DFT results

| Formula | Symmetry | Method | Remark | Energy of mixing ΔE_mix (reference states: Mg2Pd3Sb and Mg2Pd3Bi, both in space group P-3m1) [meV/atom] |
|---|---|---|---|---|
| Mg4Pd6BiSb | C2/m | LDA | doubtful: it includes the strain energy of another functional's geometry | -0.530 |